DFT results

Task: estimate the r2SCAN+rVV10 result for a freestanding Hf0.5Zr0.5O2 membrane with (011) faces and 6 cation layers, derived from the polar oIII polymorph (Pca2_1) (c-axis polarization, plane-by-plane Hf/Zr alternation, 1×2 surface supercell, 1 extra O²⁻ on the positive surface and as many missing from the negative surface per 75 Å²) (remark: not checked against measurements).
Answer: average cation Bader charge in cation layer 1 (counted from the positive polar surface) 2.59 e, average cation Bader charge in cation layer 2 (counted from the positive polar surface) 2.65 e, average cation Bader charge in cation layer 3 (counted from the positive polar surface) 2.67 e, average cation Bader charge in cation layer 4 (counted from the positive polar surface) 2.66 e, average cation Bader charge in cation layer 5 (counted from the positive polar surface) 2.66 e and average cation Bader charge in cation layer 6 (counted from the positive polar surface) 2.59 e

Q: What does r2SCAN+rVV10 give for a freestanding HfO2 membrane with (001) faces and 8 cation layers, derived from the polar oIII polymorph (Pca2_1) (polarization along c, per 26 Å² cell: 2 H2O on each side, 1 H⁺ removed from the positive side and added to the negative side) (remark: not checked against measurements)?
A: The average cation Bader charge in cation layer 1 (counted from the positive polar surface) is 2.66 e, the average cation Bader charge in cation layer 2 (counted from the positive polar surface) is 2.66 e, the average cation Bader charge in cation layer 3 (counted from the positive polar surface) is 2.66 e, the average cation Bader charge in cation layer 4 (counted from the positive polar surface) is 2.66 e, the average cation Bader charge in cation layer 5 (counted from the positive polar surface) is 2.66 e and the average cation Bader charge in cation layer 6 (counted from the positive polar surface) is 2.66 e.